Simulation summary

| formula | symmetry | system | theory | remark | defect concentration at which κ_latt(300 K) is 10% below its defect-free value [cm⁻³] | defect concentration at which κ_latt(300 K) is 50% below its defect-free value [cm⁻³] |
|---|---|---|---|---|---|---|
| 4H-SiC | P63mc | interstitial O, 4H polytype, neutral, averaged over directions | r2SCAN + T-matrix and Boltzmann transport | this method missed its lab check; rough, as an atom is too loosely held to be harmonic; its structure depends on the supercell's size | 1.2e+19 | 2.2e+20 |